First-principles data

Q: What does HSE06 give for As on S's site in zinc-blende CdS (F-43m)?
A: The minimum As–Cd interatomic distance in charge state -1 is 2.52 Å and the off-center displacement of As (charge state -1) is 0.01 Å.